Calculated properties

1. IrPt2Al2 (P-3m1), at 5 GPa: r2SCAN+rVV10 density of states within about 0.2 eV of the Fermi level 0.222 states/eV per atom